Calculated properties

cubic ordered SnTe0.75Se0.25 (No. 221) | PBEsol (remark: doubtful: differences from other cells or methods may come from unequal k-meshes, smearings or other settings) | max. Γ phonon freq. (computed cell): 96.62 cm⁻¹
thortveitite (Sc2Si2O7) (No. 12) | PBEsol | max. Γ phonon freq. (computed cell): 1136 cm⁻¹
hexagonal C1 Li1 Na1 O3 (No. 194) | PBEsol | max. Γ phonon freq. (computed cell): 1460 cm⁻¹
cubic ordered Mg0.5Cd1.5Ge (No. 224) | PET-OMat-S (machine-learned potential) | max. Γ phonon freq. (computed cell): 188.0 cm⁻¹ | energy of mixing ΔE_mix (reference states: Mg2Ge and Cd2Ge, both in space group Fm-3m): 5.487 meV/atom
BaCuAuP4 (Fdd2) | MACE-MPA-0 (machine-learned potential) | max. Γ phonon freq. (computed cell): 362.3 cm⁻¹ | energy of mixing ΔE_mix (reference states: BaAu2P4 and BaCu2P4, both in space group Fddd): 1.006 meV/atom
hexagonal ordered Mg0.5Zn1.5MnSe3 (No. 189) | SevenNet-0 (machine-learned potential) | max. Γ phonon freq. (computed cell): 262.8 cm⁻¹
monoclinic ordered Sn1.5GeSi0.5C (No. 6) | PET-OMat-S (machine-learned potential) | max. Γ phonon freq. (computed cell): 1029 cm⁻¹
tetragonal ordered Cs0.5Rb0.5AgBr3 (No. 119) | PET-OMat-S (machine-learned potential) | max. Γ phonon freq. (computed cell): 208.7 cm⁻¹ | energy of mixing ΔE_mix (reference states: RbAgBr3 and CsAgBr3, both in space group I4/m): 2.077 meV/atom
orthorhombic Ni3 Pt1 Si3 Ti1 (No. 35) | PET-OMat-S (machine-learned potential) | max. Γ phonon freq. (computed cell): 358.5 cm⁻¹
orthorhombic Ag2 Au1 Ca3 P1 Sb2 (No. 38) | PBEsol | max. Γ phonon freq. (computed cell): 248.2 cm⁻¹
InAlP2 (Cm) | r²SCAN | max. Γ phonon freq. (computed cell): 427.0 cm⁻¹
orthorhombic Co6 Cu1 Ni3 Ru6 (No. 42) | r²SCAN (remark: doubtful) | max. Γ phonon freq. (computed cell): 280.5 cm⁻¹ | energy of mixing ΔE_mix (reference states: Ru3Co3Cu2 and Ru3Co3Ni2, both in space group Pmm2): -0.248 meV/atom
monoclinic Ag3 O8 P2 Sc1 (No. 12) | PBEsol | max. Γ phonon freq. (computed cell): 1079 cm⁻¹
trigonal ordered Na0.5Li1.5CO3 (No. 164) | PBEsol | max. Γ phonon freq. (computed cell): 1466 cm⁻¹
monoclinic Al1 Ga1 Mg1 O4 (No. 8) | PBEsol | max. Γ phonon freq. (computed cell): 726.8 cm⁻¹ | energy of mixing ΔE_mix (reference states: MgAl2O4 and MgGa2O4, both in space group R3m): -13.53 meV/atom
rhombohedral K2 Mo1 O8 Pb1 W1 (No. 160) | PET-MAD-S 1.6 (machine-learned potential) | max. Γ phonon freq. (computed cell): 934.3 cm⁻¹ | energy of mixing ΔE_mix (reference states: K2PbMo2O8 and K2PbW2O8, both in space group R-3m): 0.003 meV/atom
orthorhombic Ag1 Hg2 In1 S2 Se2 (No. 42) | PET-MAD-S 1.6 (machine-learned potential) | max. Γ phonon freq. (computed cell): 287.3 cm⁻¹ | energy of mixing ΔE_mix (reference states: AgHg2InS4 and AgHg2InSe4, both in space group I-42m): 3.178 meV/atom
orthorhombic Ge1 O4 Pb2 (No. 70) | SevenNet-0 (machine-learned potential) | max. Γ phonon freq. (computed cell): 657.0 cm⁻¹
Ba4Bi7Sb (P2/m) | MACE-MPA-0 (machine-learned potential) | max. Γ phonon freq. (computed cell): 101.4 cm⁻¹ | energy of mixing ΔE_mix (reference states: BaBi2 and BaSb2, both in space group Fd-3m): 0.680 meV/atom
orthorhombic Ag2 Bi1 Ca2 Sb1 (No. 26) | SevenNet-l3i5 (machine-learned potential) | max. Γ phonon freq. (computed cell): 156.4 cm⁻¹ | energy of mixing ΔE_mix (reference states: CaAgSb and CaAgBi, both in space group Pnma): 1.674 meV/atom
orthorhombic Ag1 Br1 Cl3 Cs2 Li1 (No. 25) | MACE-MPA-0 (machine-learned potential) | max. Γ phonon freq. (computed cell): 376.8 cm⁻¹
MgZnSSe (Pm) | PET-OMat-S (machine-learned potential) | max. Γ phonon freq. (computed cell): 340.3 cm⁻¹ | energy of mixing ΔE_mix (reference states: Zn2SSe and Mg2SSe, both in space group Pmn21): 12.42 meV/atom
Be6NiO8 (Fm-3m) | HSE12 | max. Γ phonon freq. (computed cell): 945.6 cm⁻¹ | νH: 0.246 | speed of sound (longitudinal, polycrystalline): 10.23 km/s | polycrystalline shear wave velocity: 5.940 km/s | Debye temperature derived from elastic moduli: 1050 K
Ta2W3Al6 (Amm2) | PET-OMAD-S (machine-learned potential) | max. Γ phonon freq. (computed cell): 437.1 cm⁻¹
BaMgLaBiO5 (Imm2) | MACE-MPA-0 (machine-learned potential) | max. Γ phonon freq. (computed cell): 659.7 cm⁻¹
CoMg2In2 (P4/mmm) | PET-OMat-S (machine-learned potential) | max. Γ phonon freq. (computed cell): 371.8 cm⁻¹
Ag4Bi3SbO4S4 (I4mm) | SevenNet-l3i5+D3(BJ) (machine-learned potential) | max. Γ phonon freq. (computed cell): 500.1 cm⁻¹
rhombohedral Pd6 S5 Te1 (No. 155) | PET-OMAD-S (machine-learned potential) | max. Γ phonon freq. (computed cell): 270.4 cm⁻¹
pyrochlore In2Ir2O7 | PBEsol | max. Γ phonon freq. (computed cell): 750.6 cm⁻¹ | νH: 0.304 | speed of sound (longitudinal, polycrystalline): 5.827 km/s | polycrystalline shear wave velocity: 3.093 km/s | Debye temperature derived from elastic moduli: 457.3 K
La8Au6LiCu (Fmm2) | PET-OMat-S (machine-learned potential) | max. Γ phonon freq. (computed cell): 346.7 cm⁻¹ | energy of mixing ΔE_mix (reference states: La4Au3Cu and La4Au3Li, both in space group Pmm2): -0.922 meV/atom
Ag4Hg2SiGeSe4Te4 (C2) | PET-OMAD-S (machine-learned potential) | max. Γ phonon freq. (computed cell): 368.6 cm⁻¹ | energy of mixing ΔE_mix (reference states: Ag2HgGeSe2Te2 and Ag2HgSiSe2Te2, both in space group C2): 0.442 meV/atom
orthorhombic Al3 Ba6 O12 Sc1 (No. 38) | rigid-ion Morse (force field) | max. Γ phonon freq. (computed cell): 767.6 cm⁻¹